DFT results

CsAgTe (space group P4/nmm) | r²SCAN | bulk modulus K 19 GPa
Sn16PbCd7Mg8P32 (space group P-4), (100) slab | r²SCAN | surface energy γ 0.8 J/m²
ZrHfO4 (space group P2/c), (11-1) slab | r²SCAN | adsorption energy of the undissociated H2 molecule with the r²SCAN meta-GGA -0.26 eV
In2Tl2SeS3 (space group C2/c) | r2SCAN+rVV10 | cell volume per atom 28 Å³ per atom